## low-density amorphous structure of InGaZnO<sub>4</sub> at 5.24 grams per cubic centimetre, O atom (bonded to 1 In, 1 Ga and 1 Zn; 2.89 Å from the defect) at interstitial H (charge -1; as H on metal; nearest metals Ga at 1.6 Å, Ga at 1.8 Å, Ga at 2.6 Å, Zn at 2.7 Å and Zn at 3.4 Å)
LAK on r²SCAN geometries results
remark: such values missed their lab check; a learned potential made the glass; usually not the lowest form at this charge
¹⁷O quadrupolar coupling constant C_Q: 5.10 MHz